GeTe, sheet
functional: HSE03
electron affinity: 3.31 eV

CdZnTe2 [P3m1, no. 156], (11-20) facet, 13.3 Å thick film
functional: PBE0@PBE
electron affinity: 3.22 eV

Ga2SeS, neutral selenium monovacancy (VSe) in a sheet, supercell of 36 atoms
functional: r2SCAN
remark: doubtful
electron affinity: 4.49 eV

SnSb2Se2Te2 [R3m, no. 160], free-standing 2D crystal, layer count 1
functional: r²SCAN+rVV10
remark: doubtful
electron affinity: 4.76 eV

WMoTe4 [Pmma, no. 51], free-standing 2D crystal, layer count 1
functional: rev-vdW-DF2
electron affinity: 3.89 eV

InScO3 [P3m1, no. 156], (11-20) facet, 10.1 Å thick film
functional: r2SCAN
electron affinity: 2.34 eV

GeSi4C [Imm2, no. 44], (010) facet, 3.6 Å thick film
functional: PBEsol
electron affinity: 4.22 eV

Sb2S3 [R-3m, no. 166], free-standing 2D crystal, layer count 1
functional: r²SCAN+rVV10
electron affinity: 5.02 eV